Computed values

crystal; symmetry; case; lab value; theory; remark; result
InSn; Cmme, #67; -3% biaxial strain in the (100) plane; -; PET-MAD-S 1.6 (machine-learned potential); -; volume 26.6 Å³/atom
GeHfO4; Cmmm; -2.4% uniaxial strain along [001], other dimensions held; -; DFT (PBE); without LO-TO splitting; top optical phonon 811 cm-1
Sr₂ZrTiO₆; I4/m, #87; +1.5% biaxial strain in the (001) plane, other dimensions held; -; DFT (PBE); -; "energy relative to the unstrained cell 5.629 meV/atom; mean in-plane stress, positive in tension 4.806 GPa"
Ba₄AlFeNb₂O₁₂; Amm2, #38; +3% uniaxial strain along [010]; -; PBEsol+U; -; largest spin moment on one atom 4.218 μB
SnGeSeTe; Pmn21; -; -; rev-vdW-DF2; -; "lattice constant a 4.195 Å; lattice constant b 11.71 Å; lattice constant c 4.493 Å; density 5.989 g/cm³; mean distance to the nearest neighbour 2.768 Å"
GaAs; -; on the lattice of GaP; "unstrained GaAs (F-43m): shear modulus = 46.6 GPa, Young's modulus = 116 GPa; unstrained GaAs (cubic, F-43m): C11 = 119 GPa (298 K), C12 = 53.7 GPa (single crystal), C44 = 59.2 GPa (single crystal)"; DFT (PBE); -; "shear modulus (Hill average) 44.62 GPa; Young's modulus (Hill average) 117.5 GPa; elastic constant C11 145.7 GPa; elastic constant C12 87.48 GPa; elastic constant C44 59.41 GPa"
GeSn₃O₄; P4/mmm, #123; -; -; DFT (PBEsol); doubtful: it includes the strain energy of another functional's geometry; energy of formation -0.91 eV/atom
SrAl₂PbO₆; R32, #155; -; -; PBE0; -; theoretical smallest direct gap 1.572 eV